LaNi4Sn2Y(11-20) (P-6m2, #187), slab thickness = 4.3 Å / DFT-PBEsol / specific surface energy: 1.29 J/m²
SSe7TaW3 (Cm, #8), neutral V_Se defect (site 2 of 7), periodic cell with 24 atoms / DFT (LDA) (remark: doubtful: the cells may differ in a second way, such as a distortion that only some of them made, so their differences needn't come from the stated change) / near-Fermi-level density of states (DOS, window half-width ≈ 0.4 eV): 0.160 states/eV per atom
Cd4S3Te (Cm) / DFT-PBEsol / lowest zone-center optical phonon frequency (negative if imaginary): 29.29 cm-1
Bi2MgNi2Zr(110) (I-42d, #122), slab thickness = 6.6 Å / DFT-PBEsol / WF: 4.07 eV
NiP2 (Pnnm), Cu substituting for Ni, 1 in 8 / MS1 (remark: doubtful: it includes the strain energy of another functional's geometry) / substitutional energy: 1.89 eV
Hf3TiTe8 (R-3m), sheet, 2 layers / rev-vdW-DF2 (remark: doubtful) / near-Fermi-level density of states (DOS, window half-width ≈ 0.2 eV): 0.253 states/eV per atom
SrTiSi2O7 (Cmcm), Fe substituting for Si, 1 in 8 / DFT-HSE06 / substitutional energy: 6.32 eV
Ag3Nb2Pd5Pt2 (Cm, #8) / DFT-HSE06 / calculated VBM–CBM gap: 0.00 eV
AgO3Se, ultrathin sheet / DFT-HSE06 / near-Fermi-level density of states (DOS, window half-width ≈ 0.4 eV): 0.260 states/eV per atom
La7In (Fm-3m), neutral La vacancy (next to 2 In and 10 La), 32-atom cell / DFT-HSE06 / near-Fermi-level density of states (DOS, window half-width ≈ 0.4 eV): 1.164 states/eV per atom
Fe2MnNi2Pt (P4mm, #99), neutral Fe_Mn defect, periodic cell with 54 atoms / DFT-r2SCAN (remark: not the ground state) / avg. 1NN radial relaxation around the defect (+ outward, − inward): -0.021 Å / greatest distance moved by any host atom: 0.043 Å
Rb2S4Zn3 (Ibam, #72) / HISS / calculated largest spacing between adjacent energy levels near the Fermi level: 4.332 eV / calculated energy gap between occupied and unoccupied states: 4.332 eV
Ba2CaPt7B2 (C2/m), neutral Pt-on-Ba antisite, 36-atom cell, from the pure elements / DFT-r2SCAN / ΔEf: 2.93 eV
Au4Ni (I4/m, #87) / DFT-PBEsol / formation energy per atom: 0.07 eV/atom
Nb2RhS6 (C2/m, #12) / rVV10 / formation energy per atom: -0.94 eV/atom
PdTa3V2 (Cmmm, #65) / DFT (LDA) (remark: doubtful: it includes the strain energy of another functional's geometry) / formation energy referenced to the Cmmm phases of V5Pd and Ta5Pd: 11.74 meV/atom